DFT results

LDA on r²SCAN+rVV10 geometries predicts that a wurtzite-phase Zn₀.₆₇Mg₀.₃₃O (0001) layer between two grounded Rh-terminated RhAl (001) contacts (8 cation planes thick, ordered alloy with zigzag chains of the rarer cation, CsCl-type RhAl strained to fit the film, abrupt single-domain model) (remark: the same calculation in r2SCAN+rVV10 missed its lab check; the electrode is strained by up to 5.8%; a band edge may be pinned at the Fermi level; includes any change in the interface's bonding) has an electron barrier with polarization pointing away from the electrode minus that with it pointing toward the electrode of -0.28 eV.
r2SCAN gives antipolar o-HfO₂ (Pbca) with 12.5% Y cation substitution compensated by 3.12% vacancies on the O sublattice (clamped to the polar phase's (111) plane at -2% biaxial strain, in its own lowest orientation, one quasi-random Hf28Y4O62 cell) (remark: not checked against measurements) a pseudocubic short-axis length of 5.048 angstrom, a pseudocubic lattice parameter bpc, with apc ≤ bpc ≤ cpc of 5.094 angstrom and a maximum pseudocubic lattice parameter of 5.194 angstrom.
optB88-vdW//rev-vdW-DF2 gives AlCl₄ on the Al-terminated (100) surface of NiAl (remark: the same calculation in rev-vdW-DF2 missed its lab check; some starts fell apart, so it may be short-lived) a formation energy referenced to solid Al and gas-phase HCl and H₂ of -7.78 eV.
RPBE predicts that substitutional Ni (Fe site) at the 1/2⟨111⟩ dislocation of screw character in Fe (iron) (Im3̄m, no. 229) (Burgers vector 1/2⟨111⟩, line along ⟨111⟩, one defect per 7.4 Å of line) (remark: the same calculation in r2SCAN missed its lab check; functionals differ widely in iron) has an Eb to the dislocation, positive if attractive of 0.12 eV.